With r2SCAN, we obtain for Al1 In3 N3 P1 in P3m1, #156 a DOS near EF (about ±0.4 eV) of 0.079 states/eV per atom.
Calculations on Mg substituting for Cu in SrCu4As2 in P42/mnm (1 in 16) with PBEsol yield a DOS near EF (about ±0.4 eV) of 0.248 states/eV per atom.